Computed values

With r²SCAN+rVV10 with HSE06 band edges, we obtain for F-43m CdTe(111)A on top of Imm2 SrSi6N8(010), fit 3 a valence offset (film less substrate) of 0.867 eV and a conduction offset (film less substrate) of -2.28 eV.

Calculations on In2Zn4O7 (space group P63/mmc) with DFT (r2SCAN) yield a formation energy of -1.64 eV per atom.